- Y₂O₃ glass, reaction Y-O + HCl → Y-Cl + H-O of one molecule with one Y-O bond, low-product bond of 2.27 Å, the attacked Y in 7-fold O coordination, the leaving O in 4-fold Y coordination at 93°, 123° and 133° to the bond: r²SCAN+rVV10 (remark: this method missed its lab check on reaction energies; a learned potential made the glass; other bonds change too; the search is unsure in glasses with a metal; the molecule falls apart with no barrier; the attacked bond doesn't fully break; includes a lasting rearrangement of the glass; includes a settling of the glass itself) reaction energy relative to the gas-phase molecule and the pristine glass (negative = exothermic) -2.29 eV
- gas-phase abstraction Cu(P(CH3)3)(acac) + H → Cu(P(CH2)(CH3)2)(acac) + H2, acac: acetylacetonate: PBE0-D3(BJ)//ωB97X-D3(BJ) (remark: the same calculation in ωB97M-V missed its lab check on transition metals' reaction enthalpies) ΔrH(298 K) -16.6 kJ/mol
- diamond (110) face with all other surface sites capped by H atoms, reaction C2H2(g) → C2H2* (addition to dangling bonds; one C atom bonds to each site) at two top atoms that face each other across a trough (bare C and bare C), A = 1.07 nm² per surface cell: transition-state theory on r²SCAN+rVV10 (remark: this method missed its lab check on barriers) log10 r (r in s⁻¹ per free site), from the gas phase at 1 Torr and 700 °C 2.2, log10 r (r in s⁻¹ per free site), from the gas phase at 1 Torr and 900 °C 2.4, log10 r (r in s⁻¹ per free site), from the gas phase at 1 Torr and 1100 °C 2.6
- amorphous In-Ga oxide (In:Ga = 1:2), Ga atom (bonded to 5 O at 1.88 to 2.02 Å) (the lower in coupling of 2 such), defect-free, quenched sample 5: r²SCAN with semicore states (remark: such values missed their lab check; a learned potential made the glass) C_Q(⁷¹Ga) -11.6 MHz
- clean (111) surface of aluminum, surface Al atom (bonded to 9 Al, and to O of the adsorbate; 0.3 Å above the adsorbate-free surface's top heavy atom) beside intact adsorbed iPrOH, surface coverage 0.91 nm⁻²: PBEsol ΔSCF on r²SCAN+rVV10 geometries (remark: its lab check passed, but had no case like this) binding energy of the Al 2p3/2 photoemission line (zero at the Fermi level, calibrated using one measured line) 73.20 eV, Al 2p3/2 core-level shift with respect to the substrate line 0.56 eV
- Sc in place of one Si atom 1.9 Å below the Si-terminated TaSi2(10-12) surface: BEEF-vdW on rescaled rev-vdW-DF2 geometries (remark: the same calculation in rev-vdW-DF2 missed its lab check on pure metals) Sc_Si defect formation energy with chemical potentials from solid Sc and solid Si 1.70 eV, ΔE_seg (this site minus the equivalent site at 4.2 Å depth) 0.33 eV
- C_O with added H near the a-HfO₂/a-InGaZnO₄ interface, depth in a-InGaZnO₄ = 3.1 Å, relative to interface 1: HISS (remark: one site in one model; shallow levels aren't counted; the passivant doesn't stay bonded at the defect; includes a wider rearrangement of the stack; its depth differs with its charge) charge state stable throughout the band gap of amorphous InGaZnO₄ 7 e
- gas-phase ion-pair formation e⁻ + La(OH)(OiPr)2 → La(OiPr)2⁺ + OH⁻ + e⁻: r²SCAN-D4//ωB97X-D3(BJ) (remark: not checked against measurements) thermochemical threshold Eth(0 K) 8.02 eV
- α-cristobalite SiO2(101) with 4.9 single silanols per nm², band of the Si-O stretch of OH bonded to Si (mixed with the motion of the slab's own bonds; 3 modes per cell) at the reacting site after the step Hf-O-H* + ZnEt2 → Hf-O-ZnEt* + C2H6 (earlier: HfCl4 binds at O-H and loses Cl as HCl, then H2O replaces the grafted group's Cl with OH, releasing HCl (three times)), 1.6 nm² cell: rev-vdW-DF2 (remark: such values missed their lab check in r2SCAN+rVV10; the product may have lower forms) harmonic freq. (intensity-weighted avg.) 924 cm^-1
- solution-phase equilibrium C₂H₆O₇P₂²⁻ + [Zn(H₂O)₆]²⁺ ⇌ [Zn(C₂H₆O₇P₂)(H₂O)₄]⁰ + 2 H₂O (solvent: water), ligand, in any protonation state: 1-hydroxyethane-1,1-diphosphonate: ωB97M-V/C-PCM//B3LYP-D4 with no outer waters (remark: the same calculation in ωB97M-V/SMD missed its lab check) log K for binding at 25 °C 22.0
- slab model of the antipolar orthorhombic Pbca ZrO₂ (001) surface (free-standing, 6 cation layers), top and bottom surfaces each with 2 O swapped for as many NH per 53 Å², Miller indices of the 10.1 × 5.3 × 5.1 Å cell: PBEsol on r²SCAN+rVV10 geometries (remark: not checked against measurements; the bare film is only metastable) E_sub per O replaced by NH (referenced to the clean slab, NH₃ consumed, H₂O formed, negative if favored) 0.980 eV
- monoclinic HfO₂, Zr–Ti defect pair (ZrHf–TiHf), charge -2, spin 1, about C1 symmetry, nucleus: O with 3 Hf at 2.09 to 2.21 Å and 1 Ti at 2.26 Å, 2.26 Å from the atom with the most spin: DD-PBE0 on HSE06 geometries Fermi contact hyperfine coupling a_iso of ¹⁷O 1.22 MHz, ¹⁷O dipolar hyperfine coupling T (A∥ = a_iso + 2T) -1.27 MHz, ¹⁷O quadrupolar coupling constant CQ 0.38 MHz, net spin within the atom's Voronoi cell 0.039 electrons
- HCOOH(ads) → HCOO(ads) + H(ads) on Mo(110) at a CO precoverage of 7.1 nm⁻², in-plane cell area 1.12 nm²: harmonic transition-state theory on optB88-vdW//rev-vdW-DF2 (remark: the same calculation in rev-vdW-DF2 missed its lab check on clean surfaces' barriers; the layer rearranges into a higher form than its reference, and a lower one may exist) log10 of the forward rate coefficient in s⁻¹ at 200 °C 7.9, log10 of the forward rate coefficient in s⁻¹ at 300 °C 8.8, log10 of the forward rate coefficient in s⁻¹ at 400 °C 9.5, log10 of the reverse rate coefficient in s⁻¹ per surface site at 300 °C, for unit coverages of the reacting species 0.1
- dissociation of adsorbed SiI₂N(CH₃)₂ into adsorbed SiIN(CH₃)₂ and I on the Si/Ti-terminated Ti₅Si₃(0001) surface: rev-vdW-DF2 (remark: not checked against measurements; the program warned about an electronic state) ΔE_rxn (species adsorbed separately) -1.31 eV
- aqueous Si-O scission with H₃PO₄ as the etching species (Si(OH)₃-OSiH₃ cluster for SiO₂), +1 explicit H2O, [etchant] = 1 M, associative route: ωB97M-V/SMD//B3LYP-D4 (remark: this method missed its lab check; the change with temperature is unreliable) ΔG‡ at 80 °C (maximum rise in G from the reactants or any prior minimum) 89.2 kJ/mol, log10 of the pseudo-first-order Eyring rate constant per bond in s⁻¹ at 80 °C and 1 mol/L etchant -0.3, ΔG‡ at 160 °C (maximum rise in G from the reactants or any prior minimum) 107.1 kJ/mol, log10 of the pseudo-first-order Eyring rate constant per bond in s⁻¹ at 160 °C and 1 mol/L etchant 0.0
- vapor-phase abstraction reaction of SiH(CH₃)₃ with fluorine atoms producing Si(CH₃)₃ and HF: ωB97X-D3(BJ) first reactant's reacting Si–H bond length 1.49 Å, Mayer bond order (MBO) of the reactive Si–H bond in the first reactant 0.94, net charge on the Si atom in reactant 1 by Hirshfeld partitioning 0.36 e
- Al₃Ni₂ in P3̄m1, no. 164, iodine trapped by the aluminum vacancy, minimum-energy Al position, I coordination: 5 Ni + 6 Al: r2SCAN shortest I-Ni interatomic distance 2.45 Å, shortest I-Al interatomic distance 2.90 Å, distance from I to the nearest ideal Al lattice site (vacant) 0.09 Å
- amorphous multicomponent oxide with In, Ga and Zn cations in a mole ratio of 10:1:1, Ga atom (with a share of the trapped electrons; neighbours O at 1.86, 1.88 and 1.96 Å; nearest metal In at 2.78 Å; 1.81 Å from the defect) at an O vacancy (charge 0; the missing O was bonded to 2 In and 1 Ga; nearest metals In at 1.7 Å, Ga at 1.8 Å, In at 2.6 Å, Zn at 3.7 Å and Ga at 3.8 Å): r2SCAN (remark: a learned potential made the glass) number of s electrons gained within the atom's sphere on introducing the defect 0.08
- amorphous phase of Ta₃₀Si₄₅C₂₅, quenched from the melt: PBEsol (remark: some light atoms bonded to each other; not fully relaxed; a learned potential made the glass) typical nearest-neighbour C–C separation 2.76 Å, typical distance from C to its nearest Ta neighbor 2.14 Å, typical distance from C to its nearest Si neighbor 1.91 Å, typical nearest-neighbour Ta–Ta separation 2.96 Å, typical distance from Ta to its nearest Si neighbor 2.59 Å, typical nearest-neighbour Si–Si separation 2.42 Å
- gas-phase protonolysis TS for Al(CH₃)₂Cl + (CH₃)₂NNH₂ → Al(CH₃N(CH₃)NH)(CH₃)Cl + CH₄, singlet pathway: ωB97X-D3(BJ) bond-breaking Al···C distance 2.14 Å, Mayer bond index of the breaking Al···C bond 0.62, bond-breaking H···N distance 1.35 Å, Mayer bond index of the breaking H···N bond 0.35, r(Al–N) for the bond being formed 1.90 Å, Mayer bond order between the bond-forming Al and N atoms 0.73
- NiAl in Pm-3m, randomly placed Nb atoms on Al sites, 2.8 per 100 lattice sites, or 6% of the Al sites, begun with parallel moments: PBEsol RMS atomic displacement from lattice sites 0.04 Å, greatest principal strain in any simulation cell with respect to the perfect crystal of equal volume, uncertain by ≤2 points 0.2 %
- rutile (TiO₂), Au replacing Ti (AuTi), net moment 1 μB in the 0 state and 0 μB in the -1 state, metastable atomic configuration in the 0 and -1 states: r2SCAN (remark: one charge is never the lowest (negative U); depends on the cell's size; a lower state was found) total mass-weighted distortion ΔQ (0/-1) 1.06 amu^½ Å, max. atomic displacement, 0/-1 0.11 Å
- the aqueous oxidation of the Si-Ge bond of SiH2(OH)-GeH3 (a cluster model of SiGe) by H2O2 with HCl, 3 further explicit waters, etchant at 1 mol/L, its parts already together, multistep oxidation: r²SCAN-D4/SMD//B3LYP-D4 (remark: this method missed its lab check; the change with temperature is unreliable; ωB97M-V's barriers for Ge and SiGe are far above those from measured etch rates) base-10 logarithm of the per-bond Eyring rate in s⁻¹ at 80 °C and a pre-associated etchant concentration of 1 mol L⁻¹ 4.7
- amorphous In-Ga-Zn oxide (In:Ga:Zn = 2:1:3), Zn atom (bonded to 4 O; 2.44 Å from the defect) at interstitial H (charge -1; as H on metal; nearest metals In at 1.8 Å, Zn at 2.4 Å, Zn at 2.5 Å, In at 2.8 Å and Zn at 3.0 Å): HSE06 on r²SCAN geometries (remark: such values missed their lab check; a learned potential made the glass; usually not the lowest form at this charge) QCC C_Q for Zn-67 27.2 MHz
- H-passivated Ge(111) slab, one H per top Ge atom, with 1.6 HCl per square nanometre adsorbed on it, surface area of 1.25 nm² per cell: r²SCAN+rVV10 (remark: a rebuilt layer, which a real surface needn't reach) no. of broken back bonds (whole cell) 1
- interstitial oxygen near the interface between Al₂O₃ and Si(001), 1.9 Å into the Si from interface 2, the lower (001) face of Si against Al2O3, bonded to 2 Si at charge 0, bonded to 2 Si at charge -2, Fermi level at the VBM of Si, against O2 molecules: HISS (remark: one site in one model; includes a wider rearrangement of the stack; its rebonding leaves an atom further out short of a bond; not converged with the cell's size; its depth differs with its charge; not checked against measurements) E_f (q = -2) -0.53 eV
- Al₈SbAs₇ in F4̄3m, no. 216, Pd replacing Al (PdAl), ordered alloy, 16e site, 3As+1Sb neighbours, mean bond 2.49 Å, Pd at -1.31 eV and Al at -0.54 eV relative to their elemental phases, under the growth that favours the defect most: r²SCAN with HSE06 band edges (remark: the defect may not keep this charge in a larger cell; not checked against measurements) formation energy (charge +2, Fermi level at VBM) 3.09 eV
- NaCl in Fm3̄m, no. 225, (001)[110] shear loading, all other σij = 0: RPBE true (Cauchy) shear stress when sheared by 1.4% 0.17 GPa, true (Cauchy) shear stress when sheared by 3.5% 0.42 GPa, true (Cauchy) shear stress when sheared by 7% 0.83 GPa, true (Cauchy) shear stress when sheared by 10.5% 1.21 GPa, true (Cauchy) shear stress when sheared by 14% 1.55 GPa, true (Cauchy) shear stress when sheared by 17.5% 1.83 GPa
- amorphous In-Zn oxide (In:Zn = 1:1), Zn atom (neighbours O at 1.91, 1.96 and 2.07 Å; H at 1.60 Å; nearest metal Zn at 2.82 Å; 1.6 Å from the defect) at an O vacancy with one H 2.3 Å away (charge -1; as H on metal; the missing O was bonded to 1 In and 3 Zn; the metals nearest to the vacant site are In at 1.5 Å, Zn at 1.7 Å, Zn at 1.9 Å, Zn at 2.4 Å and Zn at 3.4 Å): LAK ΔSCF on r²SCAN geometries (remark: not checked against measurements; a learned potential made the glass; it may ionize in a larger cell; metals trap two of the electrons, and in HSE06 such forms are almost never as stable as charge +1; without the cell's charged background, about 0.2 eV higher per unit of positive charge) Zn 2p core-level binding energy shift relative to the Zn average in the defect-free film -0.17 eV
- the gas-phase reaction MoOCl4 + Si(NH2)(OSiH3)3 → MoO(NH2)Cl3 + SiCl(OSiH3)3, second reactant: a molecular model of an amino group on oxide; surface modeled: silicon oxynitride: ωB97M-V//ωB97X-D3(BJ) (remark: not checked against measurements) reaction Gibbs energy ΔrG at 100 °C and 1 bar -22.8 kJ/mol, reaction Gibbs energy ΔrG at 200 °C and 1 bar -23.7 kJ/mol, reaction Gibbs energy ΔrG at 300 °C and 1 bar -24.4 kJ/mol, reaction Gibbs energy ΔrG at 400 °C and 1 bar -25.0 kJ/mol
- CuAu-ordered AlGaAs₂ in P4̄m2, no. 115, Ni replacing Ga (NiGa), atomically ordered alloy, growth limit most favourable to defect formation, nickel and gallium chemical potentials of -0.36 and -0.67 eV, respectively, measured from the elements: r²SCAN with HSE06 band edges (remark: not checked against measurements) formation energy (charge 0, Fermi level at VBM) 1.57 eV, formation energy (charge -1, Fermi level at VBM) 2.24 eV, formation energy (charge -2, Fermi level at VBM) 3.83 eV, formation energy (charge -3, Fermi level at VBM) 6.24 eV, formation energy for EF in the middle of the band gap 1.31 eV
- glassy AlOF, ligand transfer F* + BBr3 → Br* + BFBr2, which hands Br to a top Al atom (originally bonded to 4 F and 2 O), surface area of 1.39 nm² per cell: rev-vdW-DF2//r²SCAN+rVV10 (remark: r2SCAN+rVV10 missed its lab check on barriers; a lower path may exist; one site of one small amorphous model; the saddle may be that of another motion; the starting site has a lower form) barrier height measured from the adsorbed state 0.85 eV, ETS − E_separated reactants 0.48 eV, reverse activation energy from the adsorbed products 0.27 eV